Calculated properties

compound  system  method  remark  result
gaseous Zn(OH)  name: hydroxozinc  ωB97X-D3(BJ)  -  zero-point energy correction 0.321 eV
gaseous AlMe(OMe)2  name: dimethoxo(methyl)aluminium  ωB97X-D3(BJ)  -  zero-point energy correction 3.280 eV
gaseous PN  name: phosphorus mononitride  ωB97X-D3(BJ)  -  zero-point energy correction 0.091 eV; ωe 1468 cm-1
gaseous FeBr(CO)2⁻  triplet, anion of: bromodicarbonyliron  ωB97X-D3(BJ)  -  zero-point energy correction 0.429 eV; lowest harmonic frequency 57 cm-1; highest ν_harm 2014 cm-1
gaseous MoMe(CO)⁻  quintet, anion of: carbonyl(methyl)molybdenum  ωB97X-D3(BJ)  a ground state's spin is unsure  zero-point energy correction 1.077 eV; lowest harmonic frequency 35 cm-1; highest ν_harm 3016 cm-1
gaseous PdH2⁻  doublet, anion of: palladium dihydride  ωB97X-D3(BJ)  -  zero-point energy correction 0.259 eV
gaseous PH(OH)⁺  singlet, cation of: hydrido(hydroxo)phosphorus  ωB97X-D3(BJ)  -  zero-point energy correction 0.625 eV
gaseous Si(NCO)3⁺  singlet, cation of: tris(isocyanato)silicon  ωB97X-D3(BJ)  -  zero-point energy correction 1.202 eV
gaseous SnF4(PMe3)⁻  doublet, anion of: tetrafluoro(trimethylphosphine)tin  ωB97X-D3(BJ)  -  zero-point energy correction 3.294 eV
gaseous RhI  name: rhodium monoiodide  ωB97X-D3(BJ)  -  zero-point energy correction 0.014 eV; ωe 226 cm-1
gaseous LaCl2(NMe2)  name: dichloro(dimethylamido)lanthanum  ωB97X-D3(BJ)  -  zero-point energy correction 2.261 eV
gaseous Sn(iPr)  name: isopropyltin  ωB97X-D3(BJ)  -  zero-point energy correction 2.513 eV
gaseous FeBr(CO)3⁻  triplet, anion of: bromotricarbonyliron  ωB97X-D3(BJ)  -  zero-point energy correction 0.663 eV; lowest harmonic frequency 50 cm-1; highest ν_harm 2090 cm-1
gaseous GeCl3(SMe)⁻  doublet, anion of: trichloro(methanethiolato)germane  ωB97X-D3(BJ)  -  zero-point energy correction 1.161 eV
gaseous GaH2(OH)  name: dihydrido(hydroxo)gallium  ωB97X-D3(BJ)  -  zero-point energy correction 0.737 eV; lowest harmonic frequency 487 cm-1; highest ν_harm 3910 cm-1
gaseous HfCpCl3  name: trichloro(cyclopentadienyl)hafnium  ωB97X-D3(BJ)  -  zero-point energy correction 2.427 eV